r²SCAN+rVV10 gives lithium triflate [P2<sub>1</sub>/c, #14] a constant-volume specific heat (Cv, 298 K) of 0.909 J g⁻¹ K⁻¹.
r²SCAN+U gives Pt<sub>2</sub>NiMgO<sub>6</sub> [Cmmm, #65] a constant-volume specific heat (Cv, 298 K) of 0.309 J g⁻¹ K⁻¹.